crystal, symmetry, theory, result
MoCuAl, No. 74, PBEsol+DMFT, largest local d moment surviving at long times in the paramagnet 0.101 μ_B; instantaneous d-shell moment (maximum over sites) 1.787 μ_B; mass enhancement m*/m 1.102
MnTiF6, R-3, PBEsol+DMFT, largest local d moment surviving at long times in the paramagnet 4.898 μ_B; instantaneous d-shell moment (maximum over sites) 4.908 μ_B
ScRu2Si2, No. 139, PBEsol+DMFT, largest local d moment surviving at long times in the paramagnet 0.040 μ_B; instantaneous d-shell moment (maximum over sites) 1.408 μ_B; mass enhancement m*/m 1.065
TiPtS3Se, No. 156, PBEsol+DMFT, largest local d moment surviving at long times in the paramagnet 0.231 μ_B; instantaneous d-shell moment (maximum over sites) 1.484 μ_B; mass enhancement m*/m 1.153